Task: estimate the phonons alone in r2SCAN, at 300 K result for Pd₂₁La₂P₆ [Fm3̄m].
Answer: electron mean free path λ at room temperature (r2SCAN, with any SOC correction) 5.7 nm and electron-phonon resistivity ρ_e-ph at room temperature 60.47 μΩ·cm

Q: What does DFT-r2SCAN give for the (101) surface of Ir₃WTi₄ [I4/mmm]?
A: The surface energy is 2.7 J/m².

Q: What does DFT-HSE06 give for ternary skutterudite Rh₂Ge₃Se₃ [R3̄]?
A: The computed E_g is 1.0 eV.

Task: estimate the DFT-r2SCAN result for Tb₂CTe [R3̄m].
Answer: theoretical density 8.40 g/cm3, ΔE vs. competing phases -22 meV per atom and total density of states (TDOS) at E_F 0.09 per eV per atom